Compound	Case	Functional	Remark	Separation between the Si under attack and the departing C [Å]	Separation between the Si under attack and the incoming molecule's attacking H [Å]	H(attacking)–H(transferred) distance [Å]	Distance d(C–H) between the leaving and transferred atoms [Å]
hydrogenated amorphous silicon carbonitride (SiCN:H) with 39% H (modelled as Si36N22C28H54)	reaction Si-CH3 + H2 → Si-H + CH4 of one molecule with one Si-CH3 bond, at one 1.87 Å bond picked as typical, with the attacked Si bonded to 2 N and 2 C, and the leaving C to 3 H and 1 Si at angles of 107°, 111° and 115° to the bond, with the molecule beside it, before it reacts	r2SCAN+rVV10	the glass is a bond-switching model	1.87	4.30	0.75	5.38
amorphous Si₄₀C₄₄H₆₀ (SiC:H, [H] = 42 at.%)	reaction Si-C + H2 → Si-H + H-C of one molecule with one Si-C bond, at one 1.88 Å bond picked as typical, with the attacked Si bonded to 1 H and 3 C, and the leaving C to 2 H and 2 Si at angles of 108°, 111° and 112° to the bond, in the product	r2SCAN+rVV10	the glass is a bond-switching model	3.48	1.48	2.08	1.09